First-principles data

- Pt-Hg-Zn compound Pt₃Hg₂Zn (No. 123): r²SCAN E_form -0.22 eV atom⁻¹
- Zr4ON3 (Pm-3m): r²SCAN E_form -2.08 eV atom⁻¹